When an O atom (bonded to 2 In, 1 Ga and 1 Zn; 3.23 Å from the defect) at an O vacancy holding two H (charge 0; as two H on metals; the missing O was bonded to 1 Ga and 2 Zn; nearest metals Zn at 1.5 Å, Zn at 2.7 Å, Zn at 2.8 Å, Zn at 3.5 Å and Ga at 3.5 Å) in amorphous InGaZnO4 (a-InGaZnO4) is calculated with DFT (r2SCAN) (remark: not checked against measurements; a learned potential made the glass; the structure isn't a minimum in HSE06; includes a lasting rearrangement of the glass; with the core hole its sign may differ), the O 1s binding energy shift without final-state effects, relative to the O average in the defect-free film is 0.09 eV and the ΔEB(O 1s, initial state) with respect to the same site in the defect-free cell is -0.34 eV.